Calculations on orthorhombic Rb$_3$TlNa$_2$Li$_2$Te$_4$ (Fmm2, orthorhombic) with PBEsol+D3(BJ) (remark: doubtful: it includes the strain energy of another functional's geometry) yield an E$_{form}$ of -0.96 eV atom⁻¹.

With MS-B86bl, we obtain for triclinic CdSnGe$_2$P$_3$As (P1, triclinic) (remark: doubtful: it includes the strain energy of another functional's geometry) an E$_{form}$ of 0.05 eV atom⁻¹.